HSE gives Cd replacing Al in YAlN<sub>2</sub> in P-4m2 (on 1 of 8 sublattice sites) a calculated widest band gap in the vicinity of the Fermi level of 1.841 eV and a calculated gap between the highest occupied and lowest unoccupied levels of 0.000 eV.